{"compound": "IrSiS", "space_group": "P21", "method": "r2SCAN meta-GGA", "K0 [GPa]": 177}
{"compound": "RhAg2Zn5", "space_group": "I4/mmm", "method": "r2SCAN meta-GGA", "K0 [GPa]": 125}
{"compound": "Ca2TiNbO6", "space_group": "P21/m", "method": "r²SCAN+U", "K0 [GPa]": 167}
{"compound": "Sc₂Fe₃Ga₄", "space_group": "No. 69", "method": "r2SCAN meta-GGA", "K0 [GPa]": 105}
{"compound": "ZrTiC", "space_group": "Pmmn", "method": "r2SCAN meta-GGA", "K0 [GPa]": 136}
{"compound": "MgW₂Ir₃", "space_group": "No. 123", "method": "r2SCAN meta-GGA", "K0 [GPa]": 248}
{"compound": "La₈RuAl₂", "space_group": "No. 12", "method": "r2SCAN meta-GGA", "K0 [GPa]": 42}
{"compound": "La₇Pt₅In₆Ge₃", "space_group": "No. 174", "method": "r2SCAN meta-GGA", "K0 [GPa]": 82}
{"compound": "Ca₃RhSi₃", "space_group": "No. 63", "method": "r2SCAN meta-GGA", "K0 [GPa]": 74}
{"compound": "Sr₅SnTe₆", "space_group": "No. 12", "method": "r²SCAN+rVV10", "K0 [GPa]": 38}
{"compound": "Tl₄SiS₄", "space_group": "No. 9", "method": "r²SCAN+rVV10", "K0 [GPa]": 23}
{"compound": "Cu₁₀Zn₄FeGe₅S₂₀", "space_group": "No. 5", "method": "r2SCAN meta-GGA", "K0 [GPa]": 83}